First-principles data

crystal & case & method & remark & distance from the attacked In to the leaving O [Å] & distance from the attacked In to the molecule's N [Å] & distance from the molecule's N to the transferred H [Å] & distance from the leaving O to the transferred H [Å] \\
\hline
InGaZnO4 in the amorphous state & reaction In-O + NH3 → In-NH2 + H-O of one molecule with one In-O bond, representative In–O bond of 2.14 Å, attacked In 6-coordinated by O, leaving O bonded to 1 Ga and 2 In at 120° and 131° to the bond, transition state & r2SCAN+rVV10 & a learned potential made the glass; other bonds change too & 3.39 & 2.13 & 1.17 & 1.21 \\